First-principles data

compound; symmetry; system; method; result; observed
tetragonal BaTe2; I4/mcm; -; r2SCAN; volume per atom 39.5 A^3/atom; -
HfSiO4; Cmmm; at 6 GPa; r2SCAN; orientationally averaged effective hole mass (harmonic average) 1.621 m₀; -
orthorhombic FeGe2; Fmmm; +4.5% shear deformation between [100] and [001]; PBE; net spin moment 0.00 μB per atom; -
NiO; R-3m; +3% biaxial strain in the (11-20) plane; MS2; maximum site-projected spin moment 1.571 μB; unstrained NiO (rhombohedral, R-3m): ordered moment 2 μB (for Ni, neutron diffraction)